Formula; Space group; Method; Computed VBM–CBM gap [eV]
O4PbSi; Cmmm; HSE06; 1.73